Computed values

Calculations on BaMn2Bi2 (I4/mmm) (in the BaMn2Sb2 lattice) with SCAN yield a net moment of 1.7 μB per atom.

With HSE03, we obtain for Ge2VSbSe5 (P3m1) a net moment of 0.2 μB per atom.

With GGA-PBE, we obtain for DyPtBi (F-43m) (-1.5% biaxial strain in the (001) plane) (remark: doubtful: the cells may be in different spin or electronic states, so their differences needn't come from the stated change) a net moment of 1.6 μB per atom.

With r²SCAN, we obtain for NbMnC (Pnc2) (uniaxially strained by +1.2% along [001]) a net moment of 0.7 μB per atom.

Calculations on ZrMn6Al3As3 (P-6m2) with GGA-PBE yield a net moment of 0.9 μB per atom.

Calculations on CdCrSe2 (R3m) (-1% uniaxial strain along [11-20]) with GGA-PBE yield a net moment of 1.0 μB per atom.

With PW91, we obtain for NaCl-type thulium nitride a net moment of 0.9 μB per atom.

With SCAN, we obtain for Cr3WSb4 (P2/m) a net moment of 1.1 μB per atom.

Calculations on KVOTe (Pmm2) with HSE06 yield a net moment of 0.6 μB per atom.

With GGA-PBEsol, we obtain for FePtNi (P3m1) a net moment of 1.2 μB per atom.

Calculations on Mn2PdCdSb2 (Pm) with GGA-PBEsol (remark: doubtful: the cells may differ in a second way, such as a distortion that only some of them made, so their differences needn't come from the stated change) yield a net moment of 0.0 μB per atom.

Calculations on FeCo2Pt (P2/m) with GGA-PBEsol yield a net moment of 1.6 μB per atom.

With PBE+D3(BJ), we obtain for Mo3ReS8 (P-6m2) a net moment of 0.0 μB per atom.

Calculations on Mn2GaAlPb2 (P4mm) (on the lattice of Mn2GaAlSn2) with r²SCAN yield a net moment of 1.1 μB per atom.

Calculations on a 2D form of MnFeP2Te6 with GGA-PBEsol yield a net moment of 0.5 μB per atom.

With r²SCAN, we obtain for Ca8MnSi2O14 (C2) a net moment of 0.1 μB per atom.